Simulation summary

As occupying Si sites at the coincidence-lattice interface of tetragonal MoSi$_{2}$(110) against N-terminated TaN(0001) (WC structure), one solute atom per 0.71 nm², with TaN strained 2.8% and 2.5% to fit a 4:9 surface-cell match at 0.1° rotation by DFT-r2SCAN (remark: not checked against measurements; an idealized interface, with no sites tried inside the TaN; the host has moments that may be an artifact; the fracture surfaces are metastable) -> E$_{seg}$,FS (substitutional site in bulk MoSi$_{2}$, solute on the MoSi$_{2}$ fracture surface, negative if favourable) -2.14 eV
amorphous SiO2 with 4.1 OH per nm², band of the bend of OH bonded to Hf and Si (one mode per cell) at the reacting site before the step O-H* + O-Hf(OH)3* → (O)2Hf(OH)2* + H2O (earlier: HfCl4 binds at O-H and loses Cl as HCl, then H2O replaces the grafted group's Cl with OH, releasing HCl (three times)), 1.5 nm² cell by DFT-PBEsol (remark: not checked against measurements; one small patch, and a learned potential made the glass) -> IR intensity per cell from the dynamic dipole normal to the surface 62 km/mol
Ti3SiC2 in P63/mmc, Pt on Si's site by optB86b-vdW on r²SCAN geometries (remark: not checked against measurements) -> solution energy of Pt relative to bulk Pt and bulk Si 0.22 eV
cyclo[CH$_{2}$CH$_{2}$CH$_{2}$CHCHCH]* → chd* + H* on Pt(111), chd: 1,3-cyclohexadiene by optB88-vdW//rev-vdW-DF2 (remark: not checked against measurements) -> ΔE$_{r}$ (each adsorbed species calculated separately) -0.03 eV